DFT results

Task: estimate the LAK on r2SCAN geometries result for an In atom (neighbours O at 2.13, 2.17, 2.27 and 2.34 Å; H at 1.84 and 1.87 Å; nearest metal In at 2.96 Å; 1.81 Å from the defect) at an O vacancy holding two H (charge 0; as two H on metals; the missing O was bonded to 2 In and 1 Ga; nearest metals In at 1.8 Å, In at 2.1 Å, Ga at 2.9 Å, In at 3.2 Å and In at 3.5 Å) in amorphous In-Ga-Zn oxide (In:Ga:Zn = 10:1:1) (remark: such values missed their lab check, which had only other elements; a learned potential made the glass).
Answer: ¹¹⁵In nuclear quadrupole coupling constant (C_Q) -231 MHz and EFG asymmetry parameter η 0.23

Q: What does LAK on r2SCAN geometries give for an In atom (bonded to 6 O; 3.56 Å from the defect) at interstitial H (charge -1; as a hydroxyl; nearest metals Zn at 2.6 Å, Zn at 2.6 Å, Zn at 2.6 Å, Ga at 2.6 Å and Zn at 2.8 Å) in amorphous In-Ga-Zn oxide (In:Ga:Zn = 1:3:6) (remark: such values missed their lab check, which had only other elements; a learned potential made the glass; it may ionize in a larger cell; metals trap two of the electrons, and in HSE06 such forms are almost never as stable as charge +1; includes a lasting rearrangement of the glass)?
A: The ¹¹⁵In nuclear quadrupole coupling constant (C_Q) is -258 MHz.

Q: What does LAK on r2SCAN geometries give for an In atom (bonded to 6 O; 3.23 Å from the defect) at an O vacancy with one H 4.1 Å away (charge -1; as H on metal; the missing O was bonded to 2 Ga and 1 Zn; the metals nearest to the vacant site are In at 2.0 Å, In at 2.1 Å, In at 2.4 Å, Ga at 2.8 Å and Ga at 3.5 Å) in amorphous InGaZnO4 (remark: such values missed their lab check, which had only other elements; a learned potential made the glass; it may ionize in a larger cell; metals trap two of the electrons, and in HSE06 such forms are almost never as stable as charge +1)?
A: The ¹¹⁵In nuclear quadrupole coupling constant (C_Q) is 168 MHz.

Q: What does LAK on r2SCAN geometries give for an In atom (bonded to 6 O; 3.89 Å from the defect) at interstitial H (charge -1; as a hydroxyl; nearest metals Ga at 2.3 Å, Ga at 2.5 Å, Ga at 2.5 Å, Ga at 2.6 Å and In at 3.0 Å) in amorphous InGaO_x (In/Ga = 1/2) (remark: such values missed their lab check, which had only other elements; a learned potential made the glass; metals trap two of the electrons, and in HSE06 such forms are almost never as stable as charge +1; includes a lasting rearrangement of the glass)?
A: The ¹¹⁵In nuclear quadrupole coupling constant (C_Q) is -211 MHz.

Q: What does LAK on r2SCAN geometries give for an In atom (bonded to 5 O at 2.07 to 2.34 Å) in amorphous InGaO_x (In/Ga = 2/1) (defect-free, quenched sample 6) (remark: such values missed their lab check, which had only other elements; a learned potential made the glass)?
A: The ¹¹⁵In nuclear quadrupole coupling constant (C_Q) is -129 MHz.

Task: estimate the r2SCAN with semicore states result for an In atom (bonded to 6 O at 2.18 to 2.39 Å) in In-Ga-Zn oxide (amorphous, 5:1:3 metal atomic ratio) (defect-free, quenched sample 5) (remark: such values missed their lab check, which had only other elements; a learned potential made the glass).
Answer: ¹¹⁵In nuclear quadrupole coupling constant (C_Q) 222 MHz

Q: What does DFT-r2SCAN give for an In atom (bonded to 5 O and 1 H; to 6 O without the defect; 2.32 Å from the defect) at an O vacancy holding one H (charge +1; as H on metal; the missing O was bonded to 3 In and 1 Ga; nearest metals Ga at 1.8 Å, In at 2.2 Å, In at 2.3 Å, In at 2.8 Å and Ga at 3.4 Å) in amorphous InGaO_x (In/Ga = 3/1) (remark: such values missed their lab check, which had only other elements; a learned potential made the glass)?
A: The ¹¹⁵In nuclear quadrupole coupling constant (C_Q) is 181 MHz and the EFG asymmetry parameter η is 0.24.

Q: What does DFT-r2SCAN give for an In atom (bonded to 5 O; to 6 O without the defect; 3.78 Å from the defect) at interstitial H (charge -1; as a hydroxyl; nearest metals Zn at 2.3 Å, Zn at 2.3 Å, Zn at 2.6 Å, In at 2.6 Å and In at 2.6 Å) in amorphous InZnO_x (In/Zn = 1/5) (remark: such values missed their lab check, which had only other elements; a learned potential made the glass; metals trap two of the electrons, and in HSE06 such forms are almost never as stable as charge +1)?
A: The ¹¹⁵In nuclear quadrupole coupling constant (C_Q) is 253 MHz and the EFG asymmetry parameter η is 0.08.

Task: estimate the DFT-r2SCAN result for an In atom (bonded to 6 O; 3.32 Å from the defect) at interstitial H (charge -1; as H on metal; nearest metals Zn at 1.7 Å, In at 2.0 Å, Zn at 2.5 Å, Zn at 3.2 Å and In at 3.3 Å) in amorphous In-Zn oxide (In:Zn = 5:1) (remark: such values missed their lab check, which had only other elements; a learned potential made the glass; usually not the lowest form at this charge).
Answer: ¹¹⁵In nuclear quadrupole coupling constant (C_Q) 123 MHz and EFG asymmetry parameter η 0.86

Task: estimate the LAK on r2SCAN geometries result for an In atom (bonded to 5 O at 2.04 to 2.48 Å) in In-Ga-Zn oxide (amorphous, 3:1:1 metal atomic ratio) (defect-free, quenched sample 6) (remark: such values missed their lab check, which had only other elements; a learned potential made the glass).
Answer: ¹¹⁵In nuclear quadrupole coupling constant (C_Q) -351 MHz

Q: What does DFT-r2SCAN give for an In atom (bonded to 6 O; 3.64 Å from the defect) at an O vacancy with one H 3.2 Å away (charge -1; as H on metal; the missing O was bonded to 1 In and 2 Ga; the metals nearest to the vacant site are In at 1.7 Å, Ga at 1.7 Å, Ga at 2.2 Å, Ga at 2.6 Å and Ga at 3.5 Å) in amorphous InGaO_x (In/Ga = 1/1) (remark: such values missed their lab check, which had only other elements; a learned potential made the glass; metals trap two of the electrons, and in HSE06 such forms are almost never as stable as charge +1; includes a lasting rearrangement of the glass)?
A: The ¹¹⁵In nuclear quadrupole coupling constant (C_Q) is 308 MHz and the EFG asymmetry parameter η is 0.29.

Task: estimate the LAK on r2SCAN geometries result for an In atom (bonded to 5 O at 2.09 to 2.29 Å) in In-Ga-Zn oxide (amorphous, 2:3:1 metal atomic ratio) (defect-free, quenched sample 7) (remark: such values missed their lab check, which had only other elements; a learned potential made the glass).
Answer: ¹¹⁵In nuclear quadrupole coupling constant (C_Q) -130 MHz

Q: What does LAK on r2SCAN geometries give for an In atom (bonded to 5 O; to 6 O without the defect; 2.51 Å from the defect) at an O vacancy holding one H (charge +1; as H on metal; the missing O was bonded to 3 In and 2 Zn; nearest metals Zn at 1.9 Å, In at 2.1 Å, In at 2.5 Å, In at 2.7 Å and Zn at 2.7 Å) in amorphous InZnO_x (In/Zn = 1/2) (remark: such values missed their lab check, which had only other elements; a learned potential made the glass)?
A: The ¹¹⁵In nuclear quadrupole coupling constant (C_Q) is -213 MHz.

Task: estimate the DFT-r2SCAN result for an In atom (bonded to 5 O; 3.58 Å from the defect) at an O vacancy (charge 0; the missing O was bonded to 2 In and 2 Zn; nearest metals Zn at 1.8 Å, In at 1.9 Å, Zn at 2.1 Å, In at 2.4 Å and Ga at 3.4 Å) in amorphous In-Ga-Zn oxide (In:Ga:Zn = 4:2:3) (remark: such values missed their lab check, which had only other elements; a learned potential made the glass).
Answer: ¹¹⁵In nuclear quadrupole coupling constant (C_Q) 160 MHz and EFG asymmetry parameter η 0.78

Q: What does LAK on r2SCAN geometries give for an In atom (bonded to 5 O; 3.53 Å from the defect) at an O vacancy holding two H (charge +2; as one H on metal and a hydroxyl; the missing O was bonded to 3 Ga; nearest metals Ga at 1.8 Å, Ga at 2.1 Å, Ga at 2.1 Å, Ga at 3.1 Å and Ga at 3.6 Å) in amorphous In-Ga oxide (In:Ga = 1:5) (remark: such values missed their lab check, which had only other elements; a learned potential made the glass; the sign means little, as η is near 1)?
A: The ¹¹⁵In nuclear quadrupole coupling constant (C_Q) is 272 MHz.

Task: estimate the LAK on r2SCAN geometries result for an In atom (bonded to 6 O at 2.06 to 2.31 Å) in glassy In2O3 (defect-free, quenched sample 5) (remark: such values missed their lab check, which had only other elements; a learned potential made the glass).
Answer: ¹¹⁵In nuclear quadrupole coupling constant (C_Q) 139 MHz